LuGaO3 [C2/m]
functional: r²SCAN
effective mass of electrons: 0.35 mₑ

Rb3CoH6 [Fm-3m], +2.4% biaxial strain in the (111) plane, other dimensions held
functional: r²SCAN
effective mass of electrons: 0.72 mₑ

LaBi2O4Cl [P4/mmm]
functional: r²SCAN
effective mass of electrons: 0.30 mₑ

Sn3GeSi2 [C222]
functional: SCAN
remark: doubtful
effective mass of electrons: 0.02 mₑ

Ag2CdTiSSe3 [Amm2]
functional: r²SCAN
effective mass of electrons: 0.99 mₑ

Ga2Si2Se7 [C2/m]
functional: rMGGAC
effective mass of electrons: 0.42 mₑ

Ag2CdSiS3Te [Cm]
functional: WC
effective mass of electrons: 0.13 mₑ

Ba4CuAuSb2 [P4/mmm]
functional: r²SCAN
effective mass of electrons: 0.19 mₑ

KAsHf2O6 [Amm2], at 6 GPa
functional: r²SCAN
effective mass of electrons: 1.20 mₑ

InLiO2 [P63/mmc]
functional: LDA
effective mass of electrons: 0.32 mₑ

chalcopyrite MgSiN2, +2.4% biaxial strain in the (001) plane, other dimensions held
functional: LAK
effective mass of electrons: 0.44 mₑ

Pb3MoO6 [C2/m]
functional: LDA
effective mass of electrons: 0.63 mₑ

C5H5N3Te [P-1]
functional: MS1
effective mass of electrons: 1.54 mₑ

Bi2Si2O7 [C2/m], +1% biaxial strain in the (001) plane, other dimensions held
functional: r²SCAN
effective mass of electrons: 0.74 mₑ

HfS2 [P4_2/nmc]
functional: r2SCAN+rVV10
effective mass of electrons: 0.47 mₑ

β-Ge3N4 [P6_3/m], +1.2% shear strain between [1-100] and [11-20]
functional: MS0
effective mass of electrons: 0.24 mₑ